Task: estimate the optB88-vdW result for CrVNb4C2N4 (Cm, monoclinic) (-3% biaxial strain in the (100) plane).
Answer: near-Fermi-level density of states (DOS, window half-width ≈ 0.4 eV) 0.362 states/eV per atom

Q: What does DFT-LDA give for HfTe (P-6m2, hexagonal)?
A: The average volume per atom is 22.1 Å3/atom.

Q: What does HSE give for Al2CuNi (P3m1, trigonal)?
A: The Debye characteristic temperature from elastic data is 396.8 K.

Task: estimate the PET-OMat-S (machine-learned potential) result for Pt3CoCa2 (R-3m, rhombohedral) (remark: not the ground state).
Answer: bulk elastic modulus 113 GPa

Q: What does r²SCAN give for 211 MAX phase AlTa2C (-1% biaxial strain in the (11-20) plane)?
A: The lowest zone-centre optic mode frequency (negative when imaginary) is 67.79 cm⁻¹.

Task: estimate the GGA-PBEsol result for AlIn4P5 (Imm2, orthorhombic).
Answer: hole effective mass (harmonic mean over directions) 0.186 m_0, G_H 34.58 GPa, VRH-averaged elastic modulus E 89.16 GPa, highest Γ-point phonon frequency of the simulation cell 413.2 cm⁻¹, ν_H 0.289 and empirically estimated Vickers hardness 5.222 GPa

Task: estimate the r²SCAN result for InY3O6 (R3, rhombohedral).
Answer: heat of formation -3.32 eV/atom

Task: estimate the rVV10 result for I4BrCl (C2, monoclinic).
Answer: average electron effective mass 0.84 m_0

Q: What does HSE give for SrBaCl4 (R-3m, rhombohedral)?
A: The calculated E_gap is 6.62 eV.

Task: estimate the GGA-PBEsol result for Pb5Mg2S4Se3 (R3m, rhombohedral) (remark: doubtful: the gap is so narrow that the bands may be inverted).
Answer: average electron effective mass 0.25 m_0

Q: What does HSE give for Zn2BeMnO4 (I-42m, tetragonal) (-2.4% uniaxial strain along [110])?
A: The mean transverse normal strain is 0.882 %.

When Ge3N4 (phase not stated) is measured, the static permittivity is 6.5 (film).
Task: estimate the r²SCAN result for β-germanium nitride (P63/m, hexagonal) (at 5 GPa).
Answer: low-frequency dielectric constant 9.3